Computed values

hydroxylated wurtzite ZnO(0001), with 5.6 bridging OH per nm², C atom (in C6H15InN; bonded to 2 H and 2 C) of the adsorbed product of the step O-H* + InMe2(dmp) → O-InMe(dmp)* + CH4 (dmp = 3-dimethylaminopropyl), coverage 0.92 per nm² by PBEsol ΔSCF on r2SCAN+rVV10 geometries (remark: not checked against measurements; the slab has an unscreened polarization field; the product may have lower forms) → core-level C 1s binding-energy shift (relative to C bonded to 2 H and 2 C in gaseous InMe2(dmp)) -2.10 eV
SiO2/4H-SiC(1-100), C atom (bonded to 1 C at 1.50 Å and 3 Si at 1.92 to 1.98 Å; bonded to the added C; 1.4 Å into the 4H-SiC from the interface) at C on Si's site (charge +1; spin moment 1 μB; 2.3 Å into the 4H-SiC from the interface) in a stack by r2SCAN ΔSCF on HSE06 geometries (remark: atoms' shifts narrowly missed their lab check; one small model of the interface; the mean of any spin-split line) → C 1s XPS chemical shift from the mean binding energy in the defect-free 4H-SiC interior 1.56 eV
β-Si3N4(0001) (6.0 NH2/nm², 6.0 NH/nm²), C atom (in C4H14HfN3; bonded to 3 H and N; one of 4 alike) of the adsorbed product of the step N-Hf(NMe2)3* + NH3 → N-Hf(NH2)(NMe2)2* + HNMe2 (earlier: Hf(NMe2)4 binds at N-H and loses NMe2 as HNMe2), areal coverage of 0.67 per square nanometer by r2SCAN ΔSCF on r2SCAN+rVV10 geometries (remark: not checked against measurements; the product may have lower forms) → C 1s binding-energy shift relative to gas-phase Hf(NMe2)4 (C bonded to 3 H and N), averaged over 8 atoms of this kind -1.72 eV, initial-state C 1s chemical shift relative to C bonded to 3 H and N in gaseous Hf(NMe2)4, averaged over 8 such sites -0.96 eV, final-state part of the C 1s binding-energy shift vs. the mean of 8 C atoms bonded to 3 H and N in gas-phase Hf(NMe2)4 -0.76 eV
silicon (100) surface (2×1) whose dimers each carry one hydrogen atom and one OH group, with all the groups on the same side of the row, C atom (in a molecule with no bond to the surface; bonded to 2 O and C) of intact adsorbed EtCOOH, areal coverage of 0.85 per square nanometer by HSE06 ΔSCF on r2SCAN+rVV10 geometries (remark: not checked against measurements; the surface is metastable, as it has a lower form; at best metastable, as a reacted form is lower; less sure, as electrons probably drifted into a level that the hole pulls down) → ΔBE C 1s (ref. C bonded to 2 O and C in gas-phase EtCOOH) -1.48 eV
amorphous SiO2 with 4.1 OH per nm², C atom (in C6H16HfN2; bonded to 3 H and N; one of 2 alike) of the adsorbed product of the step O-H* + O-Hf(NEtMe)3* → (O)2Hf(NEtMe)2* + HNEtMe (earlier: Hf(NEtMe)4 binds at O-H and loses NEtMe as HNEtMe), coverage 0.69 per nm² by PBEsol ΔSCF on r2SCAN+rVV10 geometries (remark: not checked against measurements; one small patch, and a learned potential made the glass; the surface is metastable, as it has a lower form; the product may have lower forms) → carbon 1s core-electron binding-energy shift relative to C bonded to 3 H and N in gaseous Hf(NEtMe)4, averaged over 4 such atoms 0.13 eV
AlN, Zr_Al-C_N complex, charge 0, atom: C with 3 Al at 1.92 Å and 1 Zr at 2.04 Å, part of the defect by PBEsol ΔSCF on r2SCAN geometries (remark: such values missed their lab check) → C 1s XPS chemical shift vs. C on the N site (q = -1) 0.96 eV
aminated monoclinic HfO2(001), with 3.8 bridging NH2 and 3.8 bridging OH per nm², C atom (in C4F5; bonded to 2 F and C; C-F 1.32 Å, C-C 1.33 Å) of reacted hexafluorobutadiene (split into C4F5 (on O) and F (on Hf)), coverage 0.95 per nm² by PBEsol ΔSCF on r2SCAN+rVV10 geometries (remark: not checked against measurements; the surface is metastable, as it has a lower form; other products may be lower; less sure, as electrons probably drifted into a level that the hole pulls down) → C 1s binding energy shift relative to C bonded to 2 F and C in gas-phase C4F6 -2.13 eV
bare RuAl(110), C atom (bonded to 3 H and C) of intact adsorbed EtNH2, coverage 1.00 per nm² by PBEsol ΔSCF on r2SCAN+rVV10 geometries (remark: not checked against measurements) → core-level C 1s binding-energy shift (relative to C bonded to 3 H and C in gaseous EtNH2, after adding the adsorbate-free surface's work function) -0.97 eV
bare cubic TaN(100), distorted, C atom (bonded to 3 H and C; one of 3 alike) of intact adsorbed dicobalt hexacarbonyl tert-butylacetylene, coverage 0.65 per nm² by r2SCAN ΔSCF on r2SCAN+rVV10 geometries (remark: not checked against measurements; the thin slab distorts; the surface is metastable, as it has a lower form; a lower magnetic state wasn't used; partly dissociated, with a bond stretched by over 18%; the slab is probably too thin, so it may be 0.4 eV off; the hole is probably overscreened in this small cell; a charge-transfer final state, so the main line may lie higher) → core-level C 1s binding-energy shift (relative to C bonded to 3 H and C in gaseous CCTBA, after adding the adsorbate-free surface's work function) -2.52 eV, final-state (screening) part of the C 1s shift (relative to C bonded to 3 H and C in gaseous CCTBA, after adding the adsorbate-free surface's work function) -1.20 eV
clean InP(110), C atom (in C2H6In; bonded to 3 H and In; C-In 2.23 Å) of reacted InMe3 (split into C2H6In (on In and P) and CH3 (on P)), areal coverage of 0.68 per square nanometer by r2SCAN ΔSCF on r2SCAN+rVV10 geometries (remark: not checked against measurements; other products may be lower) → C 1s XPS chemical shift vs. gas-phase In(CH3)3 (C bonded to 3 H and In) -1.16 eV, initial-state part of the C 1s shift relative to C bonded to 3 H and In in gaseous InMe3 0.85 eV, relaxation contribution to the C 1s BE shift relative to C bonded to 3 H and In in the free InMe3 molecule -2.01 eV
clean (111) surface of platinum, C atom (in C3H9Si; bonded to 3 H and Si; one of 3 alike) of reacted SiHMe3 (split into C3H9Si (on Pt) and H (on Pt)), areal coverage of 0.94 per square nanometer by RPBE ΔSCF on r2SCAN+rVV10 geometries (remark: not checked against measurements; other products may be lower) → core-level C 1s binding-energy shift (relative to C bonded to 3 H and Si in gaseous SiHMe3, after adding the adsorbate-free surface's work function) -1.29 eV
clean C54 TiSi2(001) surface, C atom (bonded to H, 2 C and Zr; one of 5 alike) of intact adsorbed ZrCp(NMe2)3, areal coverage of 0.64 per square nanometer by PBEsol ΔSCF on r2SCAN+rVV10 geometries (remark: not checked against measurements; the thin slab distorts; the surface is metastable, as it has a lower form; at best metastable, as a reacted form is lower; a charge-transfer final state, so the main line may lie higher) → core-level C 1s binding-energy shift (relative to C bonded to H, 2 C and Zr in gaseous ZrCp(NMe2)3, after adding the adsorbate-free surface's work function) -0.78 eV